formula, space group, functional, static k value, expt.
zinc vanadium oxide (ZnV2O4), "I41/a, tetragonal", "r²SCAN+U, with HSE06's ε∞", 11.6, -
FeIn3Ti2O10, P21, "r²SCAN+U, with HSE06's ε∞", 31.0, -
yttrium copper telluride (YCu3Te3), "R-3, rhombohedral", r²SCAN, 18.7, -
zinc vanadium oxide (Zn3V2O8), "Cmce, orthorhombic", r²SCANh, 13.0, -
Ba5Ga6O14, Cmc21, r²SCAN+rVV10, 10.0, -
Ga4GeSb2Se, "I-4, tetragonal", r²SCAN, 16.9, -
forsterite (Mg2SiO4), -, r²SCAN+U, 6.9, "static permittivity = 6.22 (forsterite, 298 K, at 1 MHz)"
KC2O2N5, "P21/c, monoclinic", r²SCAN, 5.0, -